* Ga at the Σ5 (210)[001] symmetric tilt grain boundary in fcc Al, substituting for Al 2.9 Å from the boundary plane, one solute atom per 0.89 nm²: DFT-r2SCAN (remark: this method missed its lab check) energy change on moving the solute from a substitutional site in bulk Al to the segregation site -0.02 eV